{"compound": "ThCu2P2", "space_group": "P-3m1", "method": "HSE06", "computed smallest direct gap [eV]": 0.96}
{"compound": "Li6TeO6", "space_group": "R-3", "method": "r2SCAN+rVV10", "heat of formation [eV atom⁻¹]": -2.0}
{"compound": "Ca2Os2I", "space_group": "P6_3/mmc", "method": "r2SCAN+rVV10", "signed spin polarisation of the current (majority +, minority −) [%]": 0.0, "rms group velocity of electrons at the Fermi energy [10⁵ m/s]": 4.66, "ω_p,min over all directions [eV]": 0.12, "product of bulk resistivity and electron mean free path [10⁻¹⁶ Ω m²]": 50.7, "ρλ along the best axis [10⁻¹⁶ Ω m²]": 33.9, "ω_p (maximum over directions) [eV]": 2.70}
{"compound": "PaSnN3", "space_group": "R3c", "method": "optB86b-vdW", "volumetric mass density [g cm⁻³]": 9.20, "decomposition energy (negative if stable) [meV/atom]": 202}